{"formula": "unsupported 6-cation-layer HfO2 (101) slab cleaved from the tetragonal P42/nmc phase", "case": "indexed on a 3.6 × 3.6 × 5.2 Å cell, bare, doped with 1 La for Hf and 1 interstitial H per 45 Å² cell, dopants in the outermost cation layer", "xc": "r²SCAN+rVV10", "remark": "this method missed its lab check; the doped film is only metastable; the doped film is only metastable with the dopants in the middle", "La segregation energy with respect to the middle of the slab (negative values favour segregation) [eV per La]": -3.114}
{"formula": "a free-standing (100) film of 6 cation layers cut from polar orthorhombic (Pca21) Hf0.5Zr0.5O2", "case": "polar axis c, Hf and Zr in alternate planes, 1×2 cell, bare, doped with 1 La for Hf and 1 interstitial H per 51 Å² cell, dopants in the second cation layer at the face with the lower vacuum level before doping", "xc": "LDA on r²SCAN+rVV10 geometries", "remark": "the same calculation in r2SCAN+rVV10 missed its lab check; includes a move of the H to the surface", "La segregation energy with respect to the middle of the slab (negative values favour segregation) [eV per La]": -0.929}